At the PBEsol level, the band of the C-C stretch of CH3 bonded to C (mixed with the skeletal bend at Zn bonded to C and two O; one mode per cell) at the reacting site after the step O-H* + ZnEt2 → O-ZnEt* + C2H6 on hydroxylated monoclinic HfO2(-111) slab carrying 2.3 bridging and 2.3 terminal OH groups per square nanometer (simulation cell of 1.3 nm²) (remark: such values missed their lab check in r2SCAN+rVV10; the product may have lower forms) shows a harmonic vibrational wavenumber ν̃ of 1001 cm^-1. According to RPBE on rescaled r2SCAN geometries, the V_Ir–Cl complex in IrAl in Pm-3m, No. 221 (Cl coordination: 8 Al + 1 Ir, incl. E_f of the Ir vacancy, μ_Cl from Cl2(g), μ_Ir from elemental Ir) (remark: not checked against measurements; the real crystal is probably full of vacancies, unlike this ideal one) has an energy of solution ΔE_sol (ZPE not included) of 4.33 eV and a ZPE-corrected solution energy (ZPE from r2SCAN) of 4.35 eV. According to r2SCAN-D4/SMD//B3LYP-D4 with 12 explicit outer waters, the aqueous equilibrium [WO2F2(OH)(H2O)]⁻ ⇌ [WO2F2(OH)2]²⁻ + H⁺ (remark: the same calculation in ωB97M-V/SMD missed its lab check; the method's mean absolute error on like measurements is 2.6 log units; a structure keeps a stray imaginary mode) has a dissociation constant (pKa, 25 °C) of 5.0. At the transition-state theory on rev-vdW-DF2//r2SCAN+rVV10 level, the reaction N-H* + Ru(EtCp)(NC4H4) → N-Ru(EtCp)* + pyrrole (Ru(EtCp)(NC4H4) = (ethylcyclopentadienyl)(pyrrolyl)ruthenium) on a-Si3N4 with 4.3 NH2/nm² and 4.3 NH/nm² (lateral cell area 1.16 nm², under 10 Pa of gas) (remark: not checked against measurements; its edge-sharing tetrahedra may be unusually reactive; one patch of a glass that a learned potential made; the slab has a lower form) shows an Ea for desorption of the gaseous product (Arrhenius, 250 °C) of 1.09 eV and a log10(k_des/s⁻¹) of the gaseous product at 250 °C of 8.1. According to r2SCAN, v_Si-H_i in zinc-blende Si0.5Ge0.5 in F-43m, No. 216 (an ordered alloy, charge -1, C3v symmetry, local vibrational mode: the 2nd highest of 2, a bend or wag of H across its bond to Ge, 2-fold degenerate) (remark: the ground state's spin is unsure; another spin is lower in r2SCAN) has a KE(defect H)/KE(mode) of 0.89 and a fractional contribution to the mode kinetic energy from a Si atom in the neighbourhood of the defect of 0.03. At the TASK level, an O-vacancy defect with both H and F introduced, close to the am-SiO2/am-InGaZnO4 interface in model 2 (at a depth of 6.6 Å in amorphous InGaZnO4 from interface 1) (remark: one site in one model; the glass itself may hold the carrier; the same calculation in HSE06 missed its lab check) shows a thermodynamic transition level ε(+2/0) relative to the valence band maximum of amorphous InGaZnO4 of 1.86 eV. According to r2SCAN+rVV10, P42/nmc tetragonal Hf0.5Zr0.5O2, La on 12.5% of cation sites, compensating O vacancies on 3.12% of O sites (zero external stress, random alloy modelled by one Hf14Zr14La4O62 SQS) (remark: not checked against measurements; the tetragonal cell is distorted, and is tetragonal only on average) has a calculated band gap (counting any defect levels) of 4.36 eV. According to ωB97M-V//ωB97X-D3(BJ), the dissociative attachment of a free electron to POBr3 (gas phase, products POBr2⁻ and Br) (remark: not checked against measurements) has a 0 K thermochemical limit for the reaction of -1.07 eV. At the HSE06 on r2SCAN geometries level, a Ga atom (bonded to 4 O at 1.83 to 1.88 Å) (the lower in coupling of 2 such) in amorphous In-Ga-Zn-O (In:Ga:Zn = 1:2:1) (sample 4, generated by quenching, no defect introduced) (remark: such values missed their lab check; a learned potential made the glass) shows a NQCC C_Q for Ga-71 of 11.8 MHz. At the r2SCAN+rVV10 level, La-substituted Ga0.75Sc0.25N in the zinc blende structure, with a La cation site fraction of 8.33% (zero external stress, random alloy modelled by one Ga32Sc12La4N48 SQS) shows a volume per cation of 25.43 Å3. According to LAK on r2SCAN geometries, InP (F-43m) with Si on 1.56% of the P sites (3.1×10²⁰ cm⁻³) (periodic array of neutral dopants, at the undoped r2SCAN+rVV10 lattice, no spin-orbit coupling) (remark: not checked against measurements) has a Bloch character of the unfolded band at the Fermi energy of 69 %, a Si character of the band at the Fermi surface of 7.7 % and a projected weight of the undoped band on the atom to be replaced, at the Fermi surface of 1.2 %. According to HSE06, interstitial H in zinc-blende ZnSe in F-43m has a most positive stable charge of 1 e and a lowest stable net charge of -1 e. According to HSE06 on r2SCAN geometries, an In atom (bonded to 6 O; 2.59 Å from the defect) at interstitial H (charge -1; as a hydroxyl; nearest metals In at 2.5 Å, Ga at 2.5 Å, In at 2.6 Å, In at 2.6 Å and In at 2.9 Å) in a-InGaO (In:Ga = 2:1) (remark: such values missed their lab check, which had only other elements; a learned potential made the glass; it may ionize in a larger cell; metals trap two of the electrons, and in HSE06 such forms are almost never as stable as charge +1; includes a lasting rearrangement of the glass) has a ¹¹⁵In nuclear quadrupole coupling constant (C_Q) of -123 MHz. At the one-shot HSE06 on r2SCAN+rVV10 orbitals and geometries level, an unsupported (111) nanosheet of 5 cation layers taken from the cubic P-43m polymorph of ZrO2 (at +3% biaxial strain, bare, held to its symmetry) (remark: not checked against measurements; keeps its phase only while its symmetry is held; the k-mesh can miss a band edge) shows an Eea relative to the bulk conduction-band edge (positively polarised face) of 2.37 eV and an EA (bulk band edge, negative polar face) of 2.28 eV. At the RPBE ΔSCF on r2SCAN+rVV10 geometries level, a C atom (in C4H9S; bonded to 2 H and 2 C; one of 2 alike) of reacted BuSH (split into C4H9S (on W) and H (on W)) on bare W(110) (coverage 0.88 per nm²) (remark: not checked against measurements; other products may be lower) shows a core-level C 1s binding-energy shift (relative to C bonded to 2 H and 2 C in gaseous BuSH, 1.52 and 1.53 Å from its heavy neighbours, after adding the adsorbate-free surface's work function) of -1.15 eV. According to PBEsol + Landauer transport, the asymmetric 48.9° grain boundary (1 -4 0)/(-10 -2 7) (Σ51) in fluorite CoSi2 (remark: the same calculation in r2SCAN missed its lab check on pure metals' clean boundaries; a form of nearly equal energy has another resistance) has a RA product of 2.77 fΩ m², a R̄ (incident from (1 -4 0) grain) of 68.9 %, a R̄ (incident from (-10 -2 7) grain) of 69.2 % and a G/A (Landauer) of 0.2494 ×10¹⁵ S/m². According to LDA, wz-AlN with a cation-site Dy concentration of 4.17% (zero pressure, one Al46Dy2N48 SQS, single-domain state) (remark: not checked against measurements) has an e33 piezoelectric coefficient of 1.70 C m⁻², an e31 piezoelectric coefficient of -0.68 C m⁻², an e15 piezoelectric coefficient of -0.38 C m⁻² and an effective e31 of a clamped film of -1.26 C m⁻². According to ωB97M-V/C-PCM//B3LYP-D4, H2PO4⁻-assisted hydrolysis of the Si–O bond in Si(OH)3-OSiH3 (SiO2 cluster model) in aqueous solution (3 additional explicit H₂O, etchant at 1 mol L⁻¹, associative reaction path) (remark: this method missed its lab check) has a Gibbs free energy of the reactant complex relative to the separated reactants at 25 °C of 9.3 kJ/mol, a ΔG_TS1 relative to the sum of the isolated reactants (Si–O bond making, T = 25 °C) of 49.3 kJ/mol, a G_rel of the 1st intermediate (adduct, T = 25 °C, referenced to separated reactants) of 42.0 kJ/mol, a Gibbs free energy change from the isolated reactants to the second transition state (hydrogen transfer) at 25 °C of 50.5 kJ/mol, a G(INT2, adduct) − G(separated reactants) at 25 °C of 42.1 kJ/mol and a free energy of the third transition state (Si-O bond breaking with hydrogen transfer) with respect to the isolated reactants at 25 °C of 52.7 kJ/mol. According to BEEF-vdW on rescaled rev-vdW-DF2 geometries, As in place of one Si atom in the top plane of the Si-terminated NiSi2(111) surface (remark: the same calculation in rev-vdW-DF2 missed its lab check on pure metals) has a formation energy of substitutional As at the Si site relative to AsH3(g) − 3/2 H2(g) and Si(s) of -1.01 eV and a segregation energy relative to the equivalent site 4.6 Å below the surface (negative if this site is favored) of -1.13 eV. At the r2SCAN level, an O atom (bonded to 1 In and 3 Zn; 2.81 Å from the defect) at an O vacancy holding one H (charge -1; as H on metal; the missing O was bonded to 1 In and 3 Zn; nearest metals Zn at 1.5 Å, Zn at 1.7 Å, Zn at 1.8 Å, Zn at 2.6 Å and Zn at 2.9 Å) in a-InZnO (In:Zn = 1:3) (remark: such values missed their lab check; a learned potential made the glass; metals trap two of the electrons, and in HSE06 such forms are almost never as stable as charge +1) shows a C_Q(¹⁷O) of -1.41 MHz and a quadrupole asymmetry parameter η of 0.67. According to HSE06-D3(BJ)//r2SCAN+rVV10, the reaction Si-H* + SiMe3(OEt) → Si-SiMe3* + EtOH (ligand exchange on a hydrogen-ended surface) on Si(100)-2×1 with both atoms of every dimer capped by a single H (surface supercell of 1.18 nm²) (remark: not checked against measurements) has an activation energy from the adsorbed state of 1.86 eV, a transition-state energy relative to the separated reactants of 1.34 eV, a reverse activation energy from the adsorbed products of 1.28 eV and an Ea,overall incl. desorption (largest energy increase from any state to a later one) of 1.86 eV. According to ωB97M-V/SMD//B3LYP-D4, the wet-etch step in which aqueous OH⁻ breaks the Si-Ge bond of the SiGe cluster model SiHF2-GeH3 (3 additional explicit H₂O, etchant at 1 mol L⁻¹, associative reaction path) (remark: this method missed its lab check; rough, as its top isn't a saddle; ωB97M-V's barriers for Ge and SiGe are far above those from measured etch rates) has a gas-phase electronic energy component of the Gibbs free energy of activation at 25 °C of -60.0 kJ/mol, an implicit solvation contribution to the free energy barrier at 25 °C of 35.3 kJ/mol, a vibrational zero-point term in the activation Gibbs energy at T = 25 °C of 7.2 kJ/mol, a finite-temperature enthalpy correction to the Gibbs free energy barrier (without ZPVE) at 25 °C of -1.5 kJ/mol and a -TΔS term in the Gibbs free energy barrier at 25 °C of 56.4 kJ/mol. At the LAK + Boltzmann transport with a constant mean free path level, K6ZnBi5 in Pmmn, No. 59 (r²SCAN meta-GGA geometry, axes labelled b, c, a from longest to shortest) (remark: not checked against measurements; without dispersion, so weakly bound layers or chains may lie too far apart; its Fermi surface is small, so slight doping could change this greatly) shows a transverse orbital magnetoresistance Δρ/ρ at Bλ = 100 T nm (averaged over three axes) of 1.8 %, a transverse orbital magnetoresistance Δρ/ρ at Bλ = 1000 T nm (averaged over three axes) of 110 %, an orbital Δρ/ρ (B ∥ I, three-axis average, Bℓ = 100 T nm) of 1.6 % and an orbital Δρ/ρ (B ∥ I, three-axis average, Bℓ = 1000 T nm) of 50 %. According to ωB97M-V//r2SCAN+rVV10, the reaction MgBr* + F* + HBr(g) → MgBr2* + HF(g) at a top Mg atom (originally bonded to 5 F) on MgF2 (110) surface (cell area 1.58 nm²) (remark: not checked against measurements; a state may be metastable) has a ligand uptake energy (negative = exothermic) of 0.26 eV. At the PBEsol ΔSCF on HSE06 geometries level, an N atom (bonded to 3 Si at 1.76 to 1.79 Å; 4.3 Å into the amorphous Si3N4 from the interface) in a stack of (001)Si/Si3N4 structure (remark: atoms' shifts narrowly missed their lab check; one small model of the interface) shows a N 1s core-level shift with respect to the mean binding energy in the a-Si3N4 interior of 0.35 eV, an initial-state N 1s core-level shift with respect to the average line position inside the a-Si3N4 of 0.42 eV and a final-state contribution to the N 1s core-level shift relative to the mean line inside the amorphous Si3N4 of -0.07 eV. According to r2SCAN+rVV10, the point defect Cr_i in CdI2-type HfS2 (remark: this charge state isn't settled) has a nearest-neighbour Cr–S distance, charge state +3 of 2.46 angstrom, a nearest-neighbour Cr–S distance, charge state +2 of 2.48 angstrom and a nearest-neighbour Cr–S distance, charge state +1 of 2.55 angstrom. At the a collision-limit estimate on ωB97M(2)//PBE0-D3(BJ) level, the gas-phase reaction GeHMe3 → GeHMe2 + Me (remark: not checked against measurements) shows a log10 k∞ (s⁻¹), upper bound, 200 °C of -18.7, a log10 k∞ (s⁻¹), upper bound, 300 °C of -12.2 and a log10 k∞ (s⁻¹), upper bound, 400 °C of -7.6. At the transition-state theory on optB88-vdW//r2SCAN+rVV10 level, the reaction MoCl5 → MoCl4* + Cl* at a full inhibitor layer of acetylacetone (enol) (bound by Hacac + OH* → C5H7O2* + H2O; 2.0 per nm²) on amorphous TiO2 with 4.1 OH per nm² (1.46 nm² cell, gas at 10 Pa) (remark: not checked against measurements; from a constrained structure, not a true saddle; one patch of a glass that a learned potential made; the top may be a constrained point on the way into the layer; with estimated vibrations) shows a log10 of the surface reaction rate constant relative to the adsorbed state, k in s⁻¹, T = 400 °C of 11.8. At the r2SCAN+rVV10 level, a full inhibitor layer of 1-hexyne (bound by BuCCH + H* → C6H11*) on amorphous SiO2 surface with an OH density of 4.1 nm⁻² (inhibitor coverage 3.4 nm⁻² (molecules), 1.45 nm² cell) (remark: this method missed its lab check on layers' densities and losses; one patch of a glass that a learned potential made; the slab has a lower form; this layer may not form) shows a mean reaction energy per molecule of -1.71 eV and a reaction energy of putting back the most weakly held molecule of -1.56 eV. According to r2SCAN+rVV10, an initially adsorbate-free β-Ga2O3(010) surface in a rearranged configuration, with O atoms replaced at an areal density of 0.7 nm⁻², each by 2 F (cell area 1.37 nm²) (remark: a rebuilt layer, which a real surface needn't reach) has a q_F from Bader charge analysis, averaged over added F with 2 Ga in the first coordination shell of -0.76 e and a mean length of the F-Ga bonds formed by added F with Ga coordination number 2 of 1.968 angstrom. At the r2SCAN level, the Σ3 (111)[1-10] symmetric tilt grain boundary in fcc Cu (pulled along its normal at 0 K with the lateral lattice held, 12-site bicrystal 2.5 Å across at its narrowest with boundaries 12 Å apart, 450 eV cutoff, strain counted from the clean bicrystal's length) shows a distance between the Cu-Cu neighbours that the load stretches most (at 0% strain) of 2.54 Å and a largest void radius at 0% strain (measured to the nearest nucleus) of 1.7 angstrom. According to r2SCAN ΔSCF, an O atom (neighbours Ga at 1.91 Å (which has 4 O), In at 2.14 Å (5 O), Zn at 2.20 Å (3 O), In at 2.21 Å (4 O); 2.54 Å from the defect) at an O vacancy holding one H (charge +1; as H on metal; the missing O was bonded to 1 In, 1 Ga and 2 Zn; nearest metals Zn at 1.7 Å, Zn at 1.9 Å, Ga at 2.2 Å, In at 2.5 Å and Zn at 3.1 Å) in amorphous InGaZnO4 of low density (4.75 g/cm³) (remark: not checked against measurements; a learned potential made the glass; without the cell's charged background, about 0.2 eV higher per unit of positive charge) has a ΔBE(O 1s) relative to the O mean in the defect-free film of 0.80 eV.